Crystal & Space group & Case & Method & Remark & Result \\
\hline
Ca2GeS4 & Fddd & - & SevenNet-l3i5 (machine-learned potential) & - & volume 25 Å³ per atom \\
Cs2PdS2 & Cmc2_1 & (0 1 0) surface plane, 12.5 Å film & HSE03 & - & calculated smallest direct gap 1.601 eV \\
SrLaAg10 & Pmmm & neutral Ag vacancy (V_Ag) (site 2 of 5), 24-atom cell, from the pure elements & PET-OMat-S (machine-learned potential) & - & formation energy 0.7 eV \\
CaCdPH & P6_3mc & (11-20) surface plane, 10.5 Å film & HISS & doubtful: it includes the strain energy of another functional's geometry & surface energy 0.7 J/m² \\